Calculations on the aqueous conversion of [Zr(O2)(H2O)6]²⁺ (distorted dodecahedral, singlet, ligand bound by 2 O) to [Zr(HO2)(OH)(H2O)4]²⁺ (pentagonal bipyramidal, singlet, ligand bound by 1 O and 1 OH, protonated at coordinated O) (balanced by liquid water; ligand, in any protonation state: peroxide) with PBE0-D3(BJ)/SMD//B3LYP-D4 with no outer waters (remark: not checked against measurements) yield a standard Gibbs energy change (ΔG°, 25 °C) of 2.9 kJ/mol. With HSE06 on r2SCAN geometries, we obtain for ruthenium interstitial in amorphous Al3O3N (total charge +1, sample mean over the set of cells) (remark: not checked against measurements; a learned potential made the glass; an electronic state is unsure) a migration barrier over 10 Å from the lowest-energy site of 2.56 eV. With rev-vdW-DF2, we obtain for CH3C(N)NC(CH2)O* dissociation to CH3C(N)NCCH2* + O* at the (111) surface of copper a length of the breaking C-O bond in the transition state of 2.08 Å, an abs(ν_imag) at the TS, rigid slab of 269 cm^-1, a transition-state net Bader charge of the adsorbate of -1.43 e and a zero-point vibrational energy correction to the forward reaction barrier of -0.09 eV. Calculations on As on O's site in alpha-Ga2O3 [R-3c] (with the pure elements as reservoirs) with DFT-HSE06 (remark: not checked against measurements) yield a formation energy at the VBM for charge state -1 of 11.77 eV. Calculations on Ru(C2H5)* dissociation to Ru(CH3CH)* + H* at the (0001) surface of ruthenium with optB88-vdW//rev-vdW-DF2 (remark: this method puts whole depositions too far uphill) yield a ΔE of reaction with adsorbates at infinite separation of -0.13 eV. Calculations on an O atom (bonded to 1 Ga and 3 Zn; 2.88 Å from the defect) at an O vacancy holding one H (charge +1; as H on metal; the missing O was bonded to 1 Ga and 2 Zn; nearest metals Ga at 1.5 Å, Zn at 2.0 Å, Zn at 2.6 Å, Ga at 2.9 Å and Ga at 2.9 Å) in amorphous phase of InGaZnO4 (3 K/ps quench) with LAK on r2SCAN geometries (remark: such values missed their lab check; a learned potential made the glass; includes a lasting rearrangement of the glass) yield a ¹⁷O C_Q of 2.62 MHz. Calculations on the ionization of neutral VOF2(OH)(H2O)2 in water yielding the VO2F2⁻ anion, H⁺ and 2 H2O with PBE0-D3(BJ)/SMD//B3LYP-D4 with 12 explicit outer waters (remark: the same calculation in ωB97M-V/SMD missed its lab check; the method's mean absolute error on like measurements is 2.2 log units; a species may have a lower form) yield a pKa (25 °C) of -3.3. Calculations on pseudomorphic Ru on Mo(110) (3 monolayers) with r2SCAN+rVV10 yield a Φ of 4.83 eV, a minimum first-layer–substrate Mo distance of 2.64 Å, a net atomic charge from Bader analysis, per first-layer atom of -0.26 e, a magnitude of the topmost atomic layer's Hirshfeld magnetic moment per atom (spin only) of 0.76 Bohr magnetons and a d-band center of the top layer relative to the Fermi level of -1.46 eV. With ωB97M-V/SMD//B3LYP-D4, we obtain for the second intermediate in the aqueous cleavage of the In-Sb bond of In(OH)2(H2O)-SbH2 (a cluster model of InSb) by HCl (3 further explicit waters, etchant at 1 mol/L, its parts already together, a path on which the metal first binds the new group; at this point: with the bond whole and a new group other than water on the metal) a Wiberg bond index of the In–Sb bond to the leaving group of 0.46, an IAO partial charge of the central In of 1.33 e, a leaving Sb atom charge (IAO) of 0.52 e and a bond order (Wiberg) of the new In–Cl linkage of 0.68. With DFT-PBEsol, we obtain for vanadium replacing titanium in δ-titanium(III) nitride (remark: not checked against measurements) a relaxation volume of -1.7 Å^3, a m_loc (solute) of 0.0 Bohr magnetons, a total magnetization change on defect formation of 0.0 Bohr magnetons, a slope of the defect formation energy versus biaxial strain in the (001) plane (tensile positive) of 51 meV/% and a ∂E_form/∂ε for [100] uniaxial loading with free lateral relaxation, tensile strain positive of 21 meV/%. With LAK on r2SCAN geometries, we obtain for a Zn atom (bonded to 4 O and 1 H; to 4 O without the defect; 1.86 Å from the defect) at an O vacancy holding two H (charge +2; as one H on metal and a hydroxyl; the missing O was bonded to 2 In and 1 Zn; nearest metals Zn at 1.9 Å, In at 2.0 Å, In at 2.3 Å, In at 3.2 Å and In at 3.4 Å) in a-InZnO (In:Zn = 1:1) (remark: such values missed their lab check; a learned potential made the glass) a ⁶⁷Zn quadrupolar coupling constant C_Q of 25.0 MHz. Calculations on the MoO(C2H5)Cl2 + H → MoOCl2 + C2H6 reaction with all species adsorbed on Mo(110) with rev-vdW-DF2 (remark: this method puts whole depositions too far uphill) yield a ΔE of reaction with adsorbates at infinite separation of 0.48 eV.